{"compound": "a-InGaZnO4 at a low density of 5.24 g/cm³", "system": "O atom (bonded to 3 In; 3.07 Å from the defect) at an O vacancy holding two H (charge 0; as two H on metals; the missing O was bonded to 2 Ga and 1 Zn; nearest metals Ga at 1.7 Å, Ga at 1.9 Å, Zn at 3.4 Å, In at 3.9 Å and Ga at 4.1 Å)", "method": "HSE06 on r²SCAN geometries", "remark": "such values missed their lab check; a learned potential made the glass", "NQCC C_Q for ¹⁷O [MHz]": 4.60}